Computed values

WS2, sheet, two layers, turned 180°, S over W by HSE06 hybrid DFT -> electron affinity 4.0 eV
MnFeCoNi2 in Pc, 2 + 2 superlattice by MEAM (force field) -> bulk modulus 181 GPa
Bi₂FeRuO₆ in #146, (1+1) SL by DFT (PBEsol) -> net moment 0.4 μB per atom
Ti2TaNbMo4 in P21/m, 2 + 2 superlattice by MACE-MPA-0 (machine-learned potential) -> volume 16 Å³ per atom